| crystal | space group | case | method | remark | result |
|---|---|---|---|---|---|
| bare W(110) surface relative to amorphous SiO2 with 4.1 OH nm⁻² | - | initial uptake of HfCl4 after the inhibitor thiophene (100 Pa; a layer with a one-molecule gap in each cell wherever it stays), p_precursor = 10 Pa | transition-state theory on rev-vdW-DF2//r2SCAN+rVV10 (no better than guessing on published processes) | this method missed its lab check on sticking probabilities; first steps on ideal surfaces, not a film's selectivity; one patch of a glass that a learned potential made; the slab has a lower form; this approach missed its lab check on selectivity; uptake on W(110) may be too high | log10 of the relative uptake rate on W(110) versus SiO2 at 150 °C 0.1; log10 of the relative uptake rate on W(110) versus SiO2 at 250 °C 0.4 |
| MoHBr3 adsorbed on Mo(110) | - | - | r2SCAN+rVV10//rev-vdW-DF2 | the same calculation in rev-vdW-DF2 missed its lab check; some starts fell apart, so it may be short-lived | formation energy w.r.t. Mo(s) + HBr(g) + H2(g) -6.42 eV |
| B1 N1 | F-43m | Al_i | r²SCAN | the guest may have taken a host atom's site; may be far off, from a poor partition | aluminum Bader net charge at a total defect charge of +3 2.52 e; aluminum Bader net charge at a total defect charge of +1 2.51 e; aluminum Bader net charge at a total defect charge of 0 2.50 e; aluminum Bader net charge at a total defect charge of -1 2.50 e |
| Al2O3(0001) (α phase, fluorinated, bridging F: 15.3 nm⁻²) | - | surface O atom (bonded to 4 Al; 2.1 Å below the surface's top heavy atom; one of 21 alike) | PBEsol ΔSCF on r2SCAN+rVV10 geometries | its lab check passed, but had no case like this | O 1s core-electron binding energy (CEBE) relative to vacuum after calibration to a single measured line 538.22 eV |
| gas-phase reaction BeI2⁻ → BeI + I⁻ | - | - | ωB97M-V//ωB97X-D3(BJ) | not checked against measurements | 0 K dissociation energy 1.70 eV |
| RP-structured Sr5Ti4O13 | - | (001) film at +2% biaxial strain, space group Cmc21 | LDA | not checked against measurements | energy of the strained cell relative to the stress-free cell 173.4 meV per formula unit; ⟨σ_∥⟩ (tension positive) 4.8 GPa |
| one molybdenum atom adsorbed on the bare (001) face of β-phase Mo2N | - | - | r2SCAN+rVV10 | this method missed its lab check on barriers; the adatom is metastable, as it's lower once it enters or rearranges the surface; the slab's magnetism may be an artefact | adatom migration barrier for hopping in the most favorable direction 0.665 eV |
| a-SiC:H with 42 at.% H (modeled as Si40C44H60) | - | one H2 molecule, lowest-energy site in one cell, centered 2.15 Å from the nearest atom of the pristine glass, shortest H–H contact 2.08 Å | rev-vdW-DF2 on r2SCAN+rVV10 geometries | not checked against measurements; the glass is a bond-switching model | E_sol (vs. free gas, < 0 if bound) -0.01 eV |
| 2H-MoSe2 | P63/mmc | interstitial Cl, with the pure elements as reservoirs | rev-vdW-DF2 with HSE06 band edges | a lower state may be missing; not converged with the cell's size; not checked against measurements | formation energy with the Fermi level at midgap 1.71 eV; favoured charge state with the Fermi energy at the middle of the band gap -1 e |
| Al2 Au1 | Fm-3m | Cl_Au | PBEsol + defect scattering theory | not checked against measurements; spin-orbit coupling would change it | residual resistivity per atomic percent in the dilute limit 15.3 μΩ cm per at.% |
| gas-phase dissociative ionization e⁻ + SbMe2(NHMe) → SbMe(NHMe) + CH3⁺ + 2 e⁻ | - | - | CCSD(T)//ωB97X-D3(BJ) | not checked against measurements | 0 K thermochemical limit for the reaction 12.27 eV |
| gas-phase reaction Al(CH3CH(CH2)CH3)2(CH3) → Al(CH3CH(CH2)CH3)(CH3CHCH2)(CH3) + CH3 | - | - | optB88-vdW//PBE0-D3(BJ) | not checked against measurements | molar enthalpy of reaction at 298 K 294.4 kJ mol⁻¹ |
| alpha-quartz SiO2 | P3221 | Hf on Si's site next to P on Si's site, charge +1 | r²SCAN | such values missed their lab check | initial-state chemical shift of the silicon 2p binding energy for one atom 4.3 Å from the centre of the defect, referenced to the perfect lattice 0.42 eV; initial-state chemical shift of the silicon 2p binding energy for one atom 4.5 Å from the centre of the defect, referenced to the perfect lattice 1.19 eV; initial-state chemical shift of the oxygen 1s binding energy for one atom 4.7 Å from the centre of the defect, referenced to the perfect lattice 0.91 eV |
| the reaction cyclo[CH(SiI)CHCHCHCH]* → (Cp)* + SiI* on Si-terminated tetragonal MoSi2(112) | - | - | harmonic transition-state theory on optB88-vdW//rev-vdW-DF2 | the same calculation in rev-vdW-DF2 missed its lab check on barriers | base-10 logarithm of the forward reaction rate constant in s⁻¹ at 200 °C 4.5; base-10 logarithm of the forward reaction rate constant in s⁻¹ at 300 °C 6.0; base-10 logarithm of the forward reaction rate constant in s⁻¹ at 400 °C 7.1 |
| a 3-layer stack of WSe2 in AbA BcB CbC stacking | - | sites lettered from the bottom, anions in capitals | rev-vdW-DF2 with spin-orbit coupling | not checked against measurements | E_VBM(K) − E_vac (top side) -5.093 eV; wavefunction weight on layer 1 from the bottom at the valence band edge E_v 0.00 %; wavefunction weight on layer 2 from the bottom at the valence band edge E_v 2 %; wavefunction weight on layer 3 from the bottom at the valence band edge E_v 98 %; CBM energy at 0.56 of the distance from Γ to K, referenced to the top-surface vacuum level -4.065 eV; wavefunction weight on layer 1 from the bottom at the conduction band edge E_c 41 % |
| transition state in the aqueous cleavage of the Ge-H bond of GeH(GeH3)2-H (a cluster model of germanium) by NH2O⁻ | - | 3 further explicit waters, etchant at 1 mol/L, direct path with no adduct; at this point: Ge-O forms, Ge-H breaks and 2 H transfers | ωB97M-V/SMD//B3LYP-D4 | - | Ge-H WBO (bond to leaving group) 0.18; intrinsic atomic orbital partial charge on the central germanium atom 0.47 e; intrinsic atomic orbital (IAO) charge of the departing hydrogen -0.30 e; WBI of the forming Ge–O bond 0.55 |
| gaseous SF2Br⁺ | - | singlet, cation of: bromodifluorosulfur | ωB97X-D3(BJ) | - | Hirshfeld charge on S 0.63 e; Hirshfeld charge on each F atom 0.03 e; Hirshfeld charge on Br 0.30 e |
| zircon-type HfSiO4 | - | H_i, charge 0, spin 1/2, about C2 symmetry, nucleus: H with 2 Si at 1.91 Å and 4 O at 1.92 to 2.04 Å, part of the defect and with the most spin | r2SCAN on HSE06 geometries | this charge is never the stable one | ¹H Fermi contact coupling 1247 MHz; ¹H anisotropic hyperfine constant b (A∥ = a + 2b) -6.14 MHz; spin density integrated over the atom's Voronoi cell 0.580 electrons |
| a-InGaZnO (In:Ga:Zn = 5:1:6) | - | O atom (bonded to 2 In and 2 Zn; 2.83 Å from the defect) at interstitial H (charge -1; as a hydroxyl; nearest metals Zn at 2.4 Å, Zn at 2.5 Å, In at 2.6 Å, In at 2.6 Å and In at 3.1 Å) | HSE06 on r2SCAN geometries | such values missed their lab check; a learned potential made the glass; it may ionize in a larger cell; metals trap two of the electrons, and in HSE06 such forms are almost never as stable as charge +1; includes a lasting rearrangement of the glass | C_Q (e²qQ/h) of ¹⁷O -3.94 MHz |
| gas-phase dissociation GeCl2(NMe3) → GeCl(NMe3) + Cl | - | - | B2GP-PLYP-D3(BJ)//ωB97X-D3(BJ) | not checked against measurements | bond dissociation energy (BDE) at 0 K 4.15 eV |
| 3-atom molybdenum cluster on the (0001) surface of titanium | - | lowest-energy geometry found, no chemical reaction with the support | GGA-PBEsol | the same calculation in r2SCAN+rVV10 missed its lab check; includes a change of the slab's own moment; rests on an intact structure that is metastable against reacting with the surface; the program warned about an electronic state; the slab's magnetism may be an artefact | binding energy per atom relative to isolated adatoms (positive = bound) 0.47 eV; E_(N−1) + E_1 − E_N (adsorbed clusters and isolated adatom) 0.82 eV |
| ceria (CeO2) | Fm-3m | W_Ce, Δμ_i = 0 for all elements, relative to the elemental phases | rev-vdW-DF2 with HSE06 band edges | not checked against measurements | formation energy with the Fermi level at midgap 3.50 eV; favoured charge state with the Fermi energy at the middle of the band gap 2 e |
| gas-phase dissociation InMe2(O2CH)⁻ (rearranged) → InMe2 + O2CH⁻ | - | - | ωB97M-V//ωB97X-D3(BJ) | not checked against measurements | 0 K dissociation energy 1.59 eV |
| a-InGaO (In:Ga = 3:1) | - | O atom (neighbours Ga at 1.98 Å (which has 4 O), In at 2.13 Å (5 O), In at 2.24 Å (6 O), In at 2.25 Å (6 O); 2.62 Å from the defect) at an O vacancy holding two H (charge 0; as two H on metals; the missing O was bonded to 2 In and 2 Ga; nearest metals Ga at 2.1 Å, In at 2.1 Å, Ga at 2.2 Å, In at 2.5 Å and Ga at 3.3 Å) | HSE06 ΔSCF on r2SCAN geometries | not checked against measurements; a learned potential made the glass | O 1s binding energy relative to the average for oxygen in the defect-free film 0.22 eV |
| low-density amorphous InGaZnO4 (4.75 g/cm³) | - | In atom (neighbours O at 2.02, 2.05, 2.09, 2.19 and 2.28 Å; nearest metal Ga at 2.93 Å; 3.17 Å from the defect) at interstitial H (charge +1; as a hydroxyl; nearest metals Zn at 2.4 Å, In at 2.5 Å, Zn at 2.8 Å, Zn at 2.9 Å and Ga at 3.2 Å) | r²SCAN | such values missed their lab check, which had only other elements; a learned potential made the glass; includes a lasting rearrangement of the glass | ¹¹⁵In C_Q -174 MHz; η (EFG) 0.88 |
| Si(100)-(2×1), with one H on each dimer atom | - | Cl atom (bonded to Al; one of 3 alike) of intact adsorbed AlCl3, coverage 0.85 per nm² | HSE06 ΔSCF on r2SCAN+rVV10 geometries | its lab check passed, but had no case like this | Cl 2p3/2 binding energy (referenced to the vacuum level of the adsorbate-free surface, calibrated to one measured line) 203.89 eV |
| hydroxylated wurtzite ZnO(0001) (5.6 bridging OH/nm²) | - | reaction MoO2Cl2 → MoO2Cl* + Cl*, at a gas pressure of 10 Pa, in a 1.08 nm² simulation cell | transition-state theory on optB88-vdW//r2SCAN+rVV10 | r2SCAN+rVV10 missed its lab check on sticking probabilities; a higher saddle may lie on the way; a lower path may exist; includes a rearrangement of the surface; other bonds change too; the polar slab has an unscreened field; the product can fall back, so it assumes a further step that takes 1 s | lg(r_net / s⁻¹) per site, competing pathways excluded, T = 150 °C 0.2; lg(r_net / s⁻¹) per site, competing pathways excluded, T = 250 °C 0.3; lg(r_net / s⁻¹) per site, competing pathways excluded, T = 350 °C 0.3; lg(r_net / s⁻¹) per site, competing pathways excluded, T = 450 °C 0.3 |
| Ir(CH2CHCH2)2(ads) on IrAl(110) with Al/Ir termination | - | - | rev-vdW-DF2 | this method missed its lab check; a bond is so stretched that an adsorbate may be little more than its pieces; some starts fell apart, so it may be short-lived | formation energy w.r.t. Ir(s) + CH4(g) + H2(g) 5.33 eV |
| C1 Rh3 Sc1 | Pm-3m | crystal structure from r2SCAN | r2SCAN + Boltzmann transport with a constant mean free path | not checked against measurements; its Fermi surface is small, so slight doping could change this greatly | transverse ordinary magnetoresistance Δρ/ρ_0 (three-axis mean, B × mean free path = 100 T·nm) 2.8 %; transverse ordinary magnetoresistance Δρ/ρ_0 (three-axis mean, B × mean free path = 1000 T·nm) 110 %; longitudinal orbital magnetoresistance Δρ/ρ at Bℓ = 100 T nm, averaged over three axes 0.49 %; longitudinal orbital magnetoresistance Δρ/ρ at Bℓ = 1000 T nm, averaged over three axes 5.3 % |
| Au2 Sn2 Sr1 | P4/nmm | crystal structure from r2SCAN | HSE06 + Boltzmann transport with a constant relaxation time | the same calculation in r2SCAN missed its lab check on Hall coefficients for a constant mean free path | ordinary R_H at 295 K (H ∥ a, low-field limit, negative if electron-like) 5.99 ×10⁻¹⁰ m³/C; ordinary weak-field Hall coefficient at 295 K with the field along the c axis (negative for electron-like carriers) -0.628 ×10⁻¹⁰ m³/C; ordinary ⟨R_H⟩ (295 K, B → 0, orientation average) 3.78 ×10⁻¹⁰ m³/C |
| amorphous HfO2 surface with OH at an areal density of 6.7 nm⁻² | - | O atom (bonded to Mo) of intact adsorbed MoOCl4, 0.84 nm⁻² coverage | HSE06 ΔSCF on r2SCAN+rVV10 geometries | its lab check passed, but had no case like this; one small patch, and a learned potential made the glass; at best metastable, as a reacted form is lower; a bond of the surface opens; less sure, as electrons probably drifted into a level that the hole pulls down | O 1s binding energy (referenced to the vacuum level of the adsorbate-free surface, calibrated to one measured line) 536.45 eV; XPS chemical shift of O 1s from the substrate component 2.10 eV |
| breakdown of CF3CO* into CF3* and CO* on an Rh(111) surface carrying a preadsorbed N layer of 4.0 atoms per nm² | - | in-plane cell area 1.01 nm² | rev-vdW-DF2 | this method missed its lab check on clean surfaces' barriers | reaction barrier measured from the adsorbed reactant 1.51 eV; activation energy of the reverse reaction from the separately adsorbed products 2.30 eV; transition-state destabilisation relative to the clean surface, both energies referenced to the gas (positive = less stable) 0.36 eV |